Within HISS, LaRu [P63/mmc] is found to have a density of states within about 0.2 eV of the Fermi level of 0.320 states/eV per atom and a mean Fermi velocity of 9.043 10⁵ m/s.
Ti₃Rh₂Pd [P4/mmm] was studied in MACE-MPA-0 (machine-learned potential), where its bulk modulus equals 170 GPa.
ordered CaAuAs₀.₅Sb₀.₅(112̄0) surface [P3m1] (9.0 Å thin film) was studied in HSE06, where its calculated smallest direct gap equals 1.692 eV.
Ca substituting for Bi (site 2 of 2) in Bi3Se4 [R-3m] (1 in 12) was studied in BEEF-vdW (remark: doubtful: it includes the strain energy of another functional's geometry), where its substitution energy equals -3.6 eV.
Within BEEF-vdW, La2AgAs2S [C2/m] is found to have a hole mass (harmonic mean over directions) of 0.520 m_e.
Within r2SCAN, V_La⁰ in La₄RhPd [P4/mcc] (24-atom simulation cell, with respect to the elemental phases) is found to have a formation energy of 1.2 eV.
Within r2SCAN, ordered WSi₀.₅Ge₁.₅ [Amm2] is found to have a formation energy of 0.3 eV/atom.
Rh₄Zn₃Sb(100) surface [I4/mmm] (10.8 Å thin film) was studied in MS0 (remark: doubtful: it includes the strain energy of another functional's geometry), where its surface energy equals 1.6 J/m2.
Within r2SCAN+rVV10, Ta₄FePt [P4/mcc] is found to have a density of states within about 0.4 eV of the Fermi level of 0.857 states/eV per atom.
Within r2SCAN, Zr4NiGe [I422] is found to have a density of states within about 0.4 eV of the Fermi level of 1.049 states/eV per atom.
Rb₄IrO₄ [I4/m] was studied in HISS (remark: not the ground state; doubtful), where its hole mass (harmonic mean over directions) equals 5.747 m_e.
Zr₂NbPd(110) surface [P4/mmm] (9.5 Å thin film) was studied in HSE06, where its calculated band gap equals 0.0 eV.